Calculations on Cu₂ZrBr₆ (space group R3̄) with r2SCAN+rVV10 yield a nearest neighbours (Cu–Br) of 2.36 Å and a nearest neighbours (Zr–Br) of 2.64 Å. Calculations on Ba2InAl (space group Imm2) with DFT-r2SCAN yield a nearest neighbours (In–Al) of 2.72 Å and a nearest neighbours (Ba–Ba) of 3.53 Å. Calculations on Mg₂Pd₈Sb (space group C2/m) with DFT-r2SCAN yield a nearest neighbours (Mg–Pd) of 2.67 Å, a nearest neighbours (Pd–Sb) of 2.67 Å and a nearest neighbours (Pd–Pd) of 2.72 Å. Calculations on Ba₃Er₂Cu₂PtO₁₀ (space group C2/m) with DFT-r2SCAN yield a nearest neighbours (Cu–O) of 1.94 Å, a nearest neighbours (Pt–O) of 2.01 Å, a nearest neighbours (Er–O) of 2.23 Å and a nearest neighbours (Ba–O) of 2.50 Å. Calculations on PbGa₂Br₂Cl₂ (space group C2/m) with r2SCAN+rVV10 yield a nearest neighbours (Pb–Cl) of 2.88 Å and a nearest neighbours (Ga–Br) of 2.91 Å. Calculations on Rh₃PdGe₄ (space group Pm) with DFT-r2SCAN yield a nearest neighbours (Rh–Ge) of 2.43 Å and a nearest neighbours (Pd–Ge) of 2.48 Å. Calculations on DyNiIn₂ (space group Cmcm) with DFT-r2SCAN yield a nearest neighbours (Ni–In) of 2.65 Å and a nearest neighbours (Dy–Ni) of 2.91 Å. Calculations on RbTlB2Br8 (space group R-3) with r2SCAN+rVV10 yield a nearest neighbours (B–Br) of 2.00 Å, a nearest neighbours (Tl–Br) of 3.42 Å and a nearest neighbours (Rb–Br) of 3.50 Å. Calculations on ZnFeTi(PO₄)₃ (space group R3c) with r2SCAN+U yield a nearest neighbours (P–O) of 1.50 Å, a nearest neighbours (Ti–O) of 1.88 Å, a nearest neighbours (Fe–O) of 1.91 Å and a nearest neighbours (Zn–O) of 2.13 Å. With DFT-r2SCAN, we obtain for NaSn(BF₄)F₂ (space group P1) a nearest neighbours (B–F) of 1.39 Å, a nearest neighbours (Sn–F) of 2.05 Å and a nearest neighbours (Na–F) of 2.32 Å. Calculations on LiZn₂GaCl₆ (space group C2/c) with r2SCAN+rVV10 yield a nearest neighbours (Zn–Cl) of 2.24 Å, a nearest neighbours (Li–Cl) of 2.32 Å and a nearest neighbours (Ga–Cl) of 2.91 Å. With r2SCAN+rVV10, we obtain for C₁₃H₁₁N₃OS (space group P1̄) a nearest neighbours (H–N) of 1.03 Å, a nearest neighbours (C–H) of 1.08 Å, a nearest neighbours (C–N) of 1.31 Å, a nearest neighbours (C–O) of 1.35 Å, a nearest neighbours (C–C) of 1.36 Å and a nearest neighbours (C–S) of 1.67 Å.